Simulation summary

Ca2Gd [P-3m1]
functional: DFT-PBE
D_calc: 3.44 g/cc
E_hull (compound itself excluded from the hull): 103 meV per atom
cohesive energy E_c: 2.40 eV atom⁻¹
DOS at the Fermi level: 1.75 per eV per atom